Calculated properties

With r2SCAN+rVV10, we obtain for a film of CuGaTe$_2$ (110) on rhombohedral GeTe (11-20) a work of separation of 0.725 J/m², a shortest distance across of 2.64 Å and an interface dipole of -0.00309 eV.